Computed values

diamond-cubic Ge (Fd-3m) with 3.12% of its atoms replaced by As (1.4×10²¹ cm⁻³), periodically repeated neutral dopants, lattice constants fixed at the undoped r2SCAN values, no SOC, L-point conduction band edge | r²SCAN (remark: the same calculation in HSE06 missed its lab check; the band edge that is followed isn't the host's outermost in this method) | theoretical doping-induced band gap change between the host-like band edges: -0.027 eV
isolated slab with 3 metal-atom layers built from bulk ferroelectric Pca21 ZrO2 in the (111) orientation, polar c axis, OH⁻ groups added to the positive face and H⁺ ions to the negative face, 1 of each per 46 Å² surface cell | PBEsol on r2SCAN+rVV10 geometries (remark: not checked against measurements) | specific surface energy (mean of both faces, relative to the crystal and free H2O at 0 K): 0.94 J/m2 | energy with respect to the bulk monoclinic (P21/c) phase and isolated H2O at 0 K: 497.8 meV per cation | bulk energy of the parent phase with respect to monoclinic P21/c bulk: 52.3 meV per cation | reaction energy relative to the bare film per pair of charges added to the surfaces, with uptake of H2O (negative if favorable): -1.693 eV
amorphous MoO3 with an OH density of 4.1 nm⁻², as a model of native Mo oxide, reaction O-H* + MoO2Cl2 → O-MoO2Cl* + HCl at a full inhibitor layer of (dimethylamino)trimethylsilane (bound by SiMe3(NMe2) + H* → SiC3H9* + C2H7N; 2.7 per nm²), 1.46 nm² periodic slab, gas held at 10 Pa | transition-state theory on r2SCAN+rVV10 (remark: not checked against measurements; a surface atom is drawn up, over an unknown barrier; from a constrained structure, not a true saddle; one patch of a glass that a learned potential made; the products lie above the transition state; with estimated vibrations) | log10 of the site-normalised net rate (s⁻¹) at 250 °C, parallel reactions not considered: 0.9 | log10 of the site-normalised net rate (s⁻¹) at 400 °C, parallel reactions not considered: 0.5 | log10 of the site-normalised net rate (s⁻¹) at 550 °C, parallel reactions not considered: 0.2
MoOCl4 adsorbed on a bare NiSi(010) slab, Pnma convention with the shortest lattice constant along b, undissociated, 0.89 molecules/nm² | r2SCAN+rVV10 (remark: the thin slab distorts; the surface is metastable, as it has a lower form; at best metastable, as a reacted form is lower in r2SCAN+rVV10) | distortion energy of the surface on adsorption: 0.43 eV | E_def(adsorbate): 3.16 eV | interaction energy (E_int) of the distorted fragments, adsorbate and surface: -7.92 eV | change in nonlocal dispersion energy on adsorption: -0.66 eV | ΔE_ZPE on adsorption: 0.02 eV | highest harmonic vibrational frequency of the adsorbate: 759 cm^-1
amorphous InGaZnO4, O atom (of a hydroxyl; neighbours Zn at 2.00 Å (which has 4 O), In at 2.17 Å (3 O); H at 0.976 Å; 0.98 Å from the defect) at interstitial H (charge -1; as a hydroxyl; nearest metals In at 2.6 Å, Zn at 2.6 Å, Ga at 2.7 Å, Ga at 2.8 Å and In at 3.0 Å) | r²SCAN (remark: such values missed their lab check; a learned potential made the glass; metals trap two of the electrons, and in HSE06 such forms are almost never as stable as charge +1; includes a lasting rearrangement of the glass) | ¹⁷O NMR quadrupolar coupling parameter C_Q: 6.69 MHz | EFG asymmetry parameter η: 0.70
alpha-Al2O3, interstitial Au, M_tot = 0 μ_B at q = +1, M_tot = 1 μ_B at q = 0, metastable state at q = 0 | DD-r2SCAN + one-dimensional multiphonon theory with HSE06 coupling (remark: one charge is never the lowest (negative U); it has rearranged away from the named sites; from an extrapolated curve; near or past the s-wave limit, so it only shows fast capture; such values missed their lab check badly, and real capture can be far faster) | electron-capture cross section of the +1 charge state at 300 K, direct multiphonon process: 5.4e-12 cm²
amorphous InGaZnO_x (In/Ga/Zn molar ratio 10/1/1), O atom (bonded to 4 In; 2.47 Å from the defect) at an O vacancy (charge +2; the missing O was bonded to 3 In and 1 Zn; nearest metals In at 2.5 Å, In at 2.5 Å, In at 2.6 Å, Zn at 2.7 Å and In at 3.3 Å) | r²SCAN (remark: such values missed their lab check; a learned potential made the glass) | ¹⁷O NMR quadrupolar coupling parameter C_Q: 2.76 MHz | EFG asymmetry parameter η: 0.69
O-atom loss on electron ionization of gaseous RhO(OH) (products: Rh(OH)⁺ + O + 2 e⁻) | r2SCAN-D4//ωB97X-D3(BJ) (remark: not checked against measurements; a ground state's spin is unsure) | thermochemical threshold at 0 K: 12.86 eV